DFT results

We ran HSE06 on Fe$_{2}$MoO$_{6}$ in I4$_{1}$md, No. 109 and found that its mean altermagnetic splitting in HSE06 is 0.128 eV.
We ran r2SCAN on Mn$_{6}$FeIr$_{4}$Ga in I$\bar{4}$m2, No. 119 and found that its magnetisation μ0M in r2SCAN is 0.27 T, its self-consistent anisotropy field in r2SCAN is 44.6 T, its self-consistent bound on the energy product in r2SCAN is 14 kJ/m³ and its self-consistent magnetic hardness κ in r2SCAN is 9.12.
When K4Fe3GaO8 in P21/c is calculated with r2SCAN+U, the formation energy is -1.85 eV per atom.
We ran r2SCAN on CsMgCl$_{3}$·6H$_{2}$O in C2/c, No. 15 and found that its density is 2.00 g/cm³, its energy above competing phases is -6 meV/atom and its cohesive energy is 3.57 eV/atom.